First-principles data

Q: What does LAK on r2SCAN geometries give for an In atom (bonded to 5 O; to 6 O without the defect; 3.31 Å from the defect) at interstitial H (charge -1; as H on metal; nearest metals Zn at 1.6 Å, Zn at 1.8 Å, In at 2.9 Å, Zn at 3.0 Å and In at 3.3 Å) in a-In–Ga–Zn–O with cation ratio In:Ga:Zn = 1:1:4 (remark: such values missed their lab check, which had only other elements; a learned potential made the glass; usually not the lowest form at this charge)?
A: The indium-115 quadrupolar coupling C_Q is 250 MHz.

Q: What does r2SCAN ΔSCF on HSE06 geometries give for an O atom (bonded to 3 Hf at 2.09 to 2.12 Å; 3.2 Å from the defect's centre; 2.4 Å into the amorphous HfO2 from the interface) at a Si dangling bond (backed by three Si) with added Cl (charge 0; 0.3 Å into the amorphous HfO2 from the interface) in a stack of Si(001)–HfO2 interface (remark: atoms' shifts narrowly missed their lab check; one small model of the interface)?
A: The ΔBE (O 1s, same atom, with defect minus without) is -0.08 eV.

Q: What does HSE06-D3//r2SCAN+rVV10 give for BMe3 adsorbed on Si0.5Ge0.5(100)-(2×1), with one H on each dimer atom (coverage 0.82 × 10¹⁴ cm⁻², molecular state) (remark: not checked against measurements; one random arrangement of the alloy)?
A: The E_ads (negative for stable adsorption) is -0.38 eV.

Q: What does PBE0-D3(BJ) give for the gas-phase reaction HfF4 + H2S → HfF3(SH) + HF?
A: The size of the imaginary frequency along the reaction coordinate at the transition state is 440 cm-1, the RTS(S-H) for bond breaking is 1.649 Å, the RTS(Hf-F) for bond breaking is 2.169 Å, the r‡(F···H), forming is 1.141 Å and the r‡(Hf···S), forming is 2.643 Å.

Q: What does r2SCAN+rVV10 give for Mg-substituted m-phase ZrO2 (P21/c) with a Mg cation fraction of 3.12% and a compensating O-vacancy fraction of 1.56% (+2% biaxial strain relative to the polar phase's (001) plane, lowest-energy orientation for this phase, one Zr31MgO63 SQS cell)?
A: The ECN(Mg) is 5.7, the average bond length of Mg is 2.114 Å, the ECN(Zr) is 6.6, the average bond length of Zr is 2.137 Å, the ECN(O) is 3.4 and the average bond length of O is 2.138 Å.

Task: estimate the PBEsol on HSE06 geometries result for an O vacancy with added N (charge -1; 5.3 Å into the amorphous Al2O3 from the interface; nearest its centre are N at 0.0 Å, Al at 1.8 Å and Al at 1.9 Å) in a stack of amorphous Al2O3 on amorphous In3GaZn2O8 (remark: atoms' shifts narrowly missed their lab check; one small model of the interface).
Answer: defect-induced initial-state O 1s CLS of a single atom at 2.7 Å from the centre of the defect -0.63 eV, defect-induced initial-state O 1s CLS of a single atom at 2.8 Å from the centre of the defect -0.36 eV, initial-state ΔBE(O 1s) due to the defect (single atom, lower ΔBE of 2 site types 2.9 Å from defect center) -0.55 eV, initial-state O 1s BE shift due to the defect for the atom with the higher of 2 distinct values 2.9 Å from its center -0.43 eV, initial-state ΔBE(O 1s) due to the defect (single atom, lower ΔBE of 2 site types 3.0 Å from defect center) -0.33 eV and initial-state O 1s BE shift due to the defect for the atom with the higher of 2 distinct values 3.0 Å from its center -0.13 eV

Q: What does DFT-r2SCAN give for an O atom (bonded to 2 In and 2 Zn; 3.14 Å from the defect) at interstitial H (charge +1; as a hydroxyl; nearest metals In at 2.5 Å, Ga at 2.5 Å, Zn at 2.5 Å, In at 2.5 Å and In at 3.0 Å) in InGaZnO4 in the amorphous state (remark: not checked against measurements; a learned potential made the glass; without the cell's charged background, about 0.2 eV higher per unit of positive charge; with the core hole its sign may differ)?
A: The initial-state O 1s core-level binding energy shift relative to the O average in the defect-free film is 0.56 eV and the O 1s BE shift (initial state only, same atom, defective minus pristine) is 0.49 eV.

Q: What does harmonic transition-state theory on optB88-vdW//rev-vdW-DF2 give for the reaction Ru(PF3)3* → Ru(PF3)2* + PF3* on Al-terminated RuAl(100) (remark: the same calculation in rev-vdW-DF2 missed its lab check on barriers; the barrier may be too low, as DFT didn't follow the whole path)?
A: The log10(kf/s⁻¹) at 200 °C is 1.6, the log10(kf/s⁻¹) at 300 °C is 3.7 and the log10(kf/s⁻¹) at 400 °C is 5.2.